the aqueous cleavage of the Si-O bond of Si(OH)2-O in the ring Si(OH)2O(SiH2O) (a cluster model of strained SiO2) by water, 3 further explicit waters, in pure water, associative path
functional: ωB97M-V/SMD//B3LYP-D4
remark: this method missed its lab check; no saddle was found, so a constrained structure stands in for it
electronic energy of TS3 (Si-O bond cleavage) relative to the separated reactants: -29.4 kJ/mol

Si–O bond cleavage in SiH2(GeH3)-OH (a cluster model of SiGe) by HF in aqueous solution, 3 additional explicit H₂O, etchant at 1 mol L⁻¹, associative reaction path
functional: ωB97M-V/SMD//B3LYP-D4
remark: this method missed its lab check; no saddle was found, so a constrained structure stands in for it
electronic energy of TS3 (Si-O bond cleavage) relative to the separated reactants: -34.0 kJ/mol

reaction of the HF2⁻ anion with SiF3–Ge(GeH3)3 (model compound for SiGe) that cleaves the Si–Ge linkage in water, 3 additional explicit H₂O, etchant at 1 mol L⁻¹, associative reaction path
functional: ωB97M-V/SMD//B3LYP-D4
remark: this method missed its lab check; the vibrations don't confirm a saddle
electronic energy of TS3 (Si-Ge bond cleavage) relative to the separated reactants: -73.8 kJ/mol